Computed values

CaFePN in P4/nmm, #129; r2SCAN meta-GGA; lattice constant a: 3.648 Å; lattice constant c: 8.005 Å
La₃Te₂S in P-3m1, #164, P dopant on a Te site, sublattice concentration 1/8; r2SCAN+SOC (remark: doubtful: it includes the strain energy of another functional's geometry); substitution energy: -0.28 eV